Calculations on neutral N in an interstitial position in SrCaSi in P31m, trigonal (simulation box of 27 atoms) with B1WC (remark: doubtful) yield a calculated HOMO-LUMO gap of 0.153 eV.
With HSE06, we obtain for TiMoS2Te2 in P-6m2 a maximum site-projected spin moment of 0.075 μB.
Calculations on MgCu₂SiTe₃S in Pc, monoclinic with MACE-MPA-0 (machine-learned potential) yield a volume per atom of 26 Å³/atom.
With HSE06, we obtain for a neutral vacant Ba site in BaCdS₂ in Pnma, orthorhombic (simulation box of 32 atoms) (remark: doubtful: the moment doesn't fit the electron count, so bands are partly filled on this k-mesh) a calculated largest energy gap near the Fermi level of 1.820 eV, a calculated HOMO-LUMO gap of 0.000 eV, a total spin moment per cell of 1 μB and a maximum site-projected spin moment of 0.575 μB.
With PBEsol, we obtain for a neutral vacant Ag site (site 3 of 3) in Au₄Ag₃Bi in Pmma, orthorhombic (simulation box of 32 atoms) (remark: doubtful) a density of states within about 0.4 eV of the Fermi energy of 0.281 states/eV per atom.
With AM05, we obtain for a neutral vacant Si site in ZrPd₂Si₂ in I4/mmm, tetragonal (simulation box of 25 atoms) a density of states within about 0.4 eV of the Fermi energy of 0.550 states/eV per atom.
Calculations on Au5Ag2In3 in C2/c with SOGGA yield a calculated band gap of 0.0 eV.
Calculations on neutral Cu in an interstitial position in InGaAl₃As₅ in Cm, monoclinic (simulation box of 30 atoms) with optB88-vdW yield a calculated largest energy gap near the Fermi level of 0.918 eV and a calculated HOMO-LUMO gap of 0.000 eV.
With LDA, we obtain for a (110)-oriented Nb₂RhCo surface in P4/mmm, tetragonal (film 7.9 angstroms in thickness) an E_vac − E_F of 4.5 eV.
With B3LYP, we obtain for RuOs₂P₁₂ in P1̄, triclinic a calculated band gap of 2.5 eV.
Calculations on YNi2Ge in P63/mmc with r²SCAN yield a density of states within about 0.2 eV of the Fermi energy of 0.600 states/eV per atom.
Calculations on Heusler MgPd₂Sb with r2SCAN+SOC yield a volume per atom of 17 Å³/atom.